Simulation summary

ZrNbSi2Bi2 (P4mm, #99), under uniaxial strain of +1.2% in the [001] direction
functional: GGA-PBEsol
energy relative to the unstrained cell: 1.192 meV/atom
uniaxial stress, positive in tension: 1.673 GPa